{"formula": "clean (110) facet of W", "case": "reaction [C4H10N]* + MoCl5 → Cl* + [C4H10N]MoCl4 at a full inhibitor layer of butylamine (bound by BuNH2 → C4H10N* + ½ H2; 6.1 per nm²), 10 Pa gas pressure, 1.48 nm² cell", "xc": "transition-state theory on optB88-vdW//r2SCAN+rVV10", "remark": "not checked against measurements; each molecule is taken to wait as the bound ion; from a constrained structure, not a true saddle; other bonds change too; the top may be a constrained point on the way into the layer; with estimated vibrations", "log10 of the rate constant of the reverse reaction in s⁻¹ at 400 °C": 9.3}
{"formula": "a-SiO2 with an OH site density of 4.1 sites/nm²", "case": "reaction Ru(acac)2(CO)2 → Ru(acac)2(CO)* + CO (Ru(acac)2(CO)2 = bis(acetylacetonato)dicarbonylruthenium) at a full inhibitor layer of acetic acid (bound by AcOH + OH* → C2H3O2* + H2O; 3.4 per nm²), 10 Pa gas pressure, 1.45 nm² cell", "xc": "transition-state theory on HSE06-D3(BJ)//r2SCAN+rVV10", "remark": "not checked against measurements; an unconfirmed saddle; one patch of a glass that a learned potential made; the slab has a lower form; with estimated vibrations", "log10 of the rate constant of the reverse reaction in s⁻¹ at 250 °C": 13.0, "lg of the reactive collision probability at the surface at 250 °C": -18.1}
{"formula": "O-Mo(NMe2)3* on amorphous Al2O3 (7.2 OH nm⁻²) formed from Mo(NMe2)4 and O-H* by HNMe2 elimination", "case": "reaction Mo(NMe2)3* + H2 → MoH(NMe2)2* + HNMe2, 10 Pa gas pressure, 1.11 nm² cell", "xc": "transition-state theory on ωB97M-V//r2SCAN+rVV10", "remark": "not checked against measurements; a spin crossing wasn't calculated; a structure isn't fully relaxed; one patch of a glass that a learned potential made; the path was followed in a higher electronic state; the precursor's own reaction is doubtful; the slab has a lower form", "log10 of the rate constant of the reverse reaction in s⁻¹ at 250 °C": -1.1, "lg of the reactive collision probability at the surface at 250 °C": -11.2}
{"formula": "a-HfO2 with an OH site density of 6.7 sites/nm²", "case": "reaction [C5H7O2]* + Hf(OtBu)4 → OtBu* + [C5H7O2]Hf(OtBu)3* (Hf(OtBu)4 = tetrakis(tert-butoxo)hafnium) at a full inhibitor layer of acetylacetone (enol) (bound by Hacac + OH* → C5H7O2* + H2O; 3.3 per nm²), 10 Pa gas pressure, 1.19 nm² cell", "xc": "transition-state theory on r2SCAN+rVV10", "remark": "not checked against measurements; a higher saddle may lie on the way; a product has no bond to the surface, and might desorb; an unconfirmed saddle; one patch of a glass that a learned potential made; with estimated vibrations", "log10 of the rate constant of the reverse reaction in s⁻¹ at 250 °C": -18.6}
{"formula": "a-Si3N4 slab terminated by NH2 (4.3 nm⁻²) and NH (4.3 nm⁻²)", "case": "reaction N-H* + HfI4 → N-HfI3* + HI, 10 Pa gas pressure, 1.16 nm² cell", "xc": "transition-state theory on rev-vdW-DF2//r2SCAN+rVV10", "remark": "this method missed its lab check on sticking probabilities; its edge-sharing tetrahedra may be unusually reactive; one patch of a glass that a learned potential made; other bonds change too; the adsorbed by-product has given its proton to another atom; the slab has a lower form", "log10 of the rate constant of the reverse reaction in s⁻¹ at 250 °C": 5.9}
{"formula": "(111) face of TiN with a complete NH adlayer in the bulk-continuation nitrogen sites", "case": "reaction N-H* + RuO4 → N-RuO3(OH)*, 10 Pa gas pressure, 0.93 nm² cell", "xc": "transition-state theory on optB88-vdW//r2SCAN+rVV10", "remark": "r2SCAN+rVV10 missed its lab check on sticking probabilities; a structure isn't fully relaxed; other bonds change too", "log10 of the rate constant of the reverse reaction in s⁻¹ at 250 °C": 3.9}
{"formula": "bare Mo(110)", "case": "reaction MoO2Cl2 → MoO2Cl2* (between the inhibitors) at a full inhibitor layer of butanal (bound by butanal → C4H7O* + ½ H2; 5.9 per nm²), 1.54 nm² cell, gas at 10 Pa", "xc": "transition-state theory on optB88-vdW//r2SCAN+rVV10", "remark": "not checked against measurements; from a constrained structure, not a true saddle; other bonds change too; the top may be a constrained point on the way into the layer; with estimated vibrations", "log10 of the rate constant of the reverse reaction in s⁻¹ at 400 °C": -0.3}
{"formula": "clean (111) facet of Cu", "case": "reaction C4H9S* + H2O → BuSH + OH* at a full inhibitor layer of butanethiol (bound by BuSH → C4H9S* + ½ H2; 6.1 per nm²), 10 Pa gas pressure, 1.48 nm² cell", "xc": "transition-state theory on r2SCAN+rVV10", "remark": "this method missed its lab check on layers' densities and losses; a higher saddle may lie on the way", "log10 of the rate constant of the reverse reaction in s⁻¹ at 250 °C": 12.6, "lg of the reactive collision probability at the surface at 250 °C": -13.7}
{"formula": "bare TiSi2 (C54) (001)", "case": "reaction RuCp2 → C10H9Ru* + H* (by C-H scission, with further changes of bonds; RuCp2 = bis(cyclopentadienyl)ruthenium), 10 Pa gas pressure, 1.57 nm² cell", "xc": "transition-state theory on optB88-vdW//r2SCAN+rVV10", "remark": "r2SCAN+rVV10 missed its lab check on sticking probabilities; a higher saddle may lie on the way; other bonds change too; the slab has a lower form", "log10 of the rate constant of the reverse reaction in s⁻¹ at 250 °C": 3.6, "lg of the reactive collision probability at the surface at 250 °C": 0.0}
{"formula": "Ru(0001), with a quarter layer of O in hcp hollows (2×2)", "case": "reaction MoF6 → MoF5* + F*, 1.01 nm² cell, gas at 10 Pa", "xc": "transition-state theory on optB88-vdW//r2SCAN+rVV10", "remark": "r2SCAN+rVV10 missed its lab check on sticking probabilities; a structure isn't fully relaxed", "log10 of the rate constant of the reverse reaction in s⁻¹ at 250 °C": 3.2}
{"formula": "clean (111) facet of Pt", "case": "reaction Mo(C6H6)2 → C12H11Mo* + H* (by C-H scission), 10 Pa gas pressure, 1.07 nm² cell", "xc": "transition-state theory on r2SCAN+rVV10", "remark": "this method missed its lab check on sticking probabilities; crowded by its periodic images; its electronic state is in doubt", "log10 of the rate constant of the reverse reaction in s⁻¹ at 250 °C": 3.7, "lg of the reactive collision probability at the surface at 250 °C": 0.0}
{"formula": "amorphous MoO3 surface bearing 4.1 OH groups per square nanometer, a model of the native oxide on Mo metal", "case": "reaction O-H* + HfI4 → O-HfI3* + HI, 10 Pa gas pressure, 1.46 nm² cell", "xc": "transition-state theory on optB88-vdW//r2SCAN+rVV10", "remark": "r2SCAN+rVV10 missed its lab check on sticking probabilities; one patch of a glass that a learned potential made", "log10 of the rate constant of the reverse reaction in s⁻¹ at 250 °C": 8.2, "lg of the reactive collision probability at the surface at 250 °C": 0.0}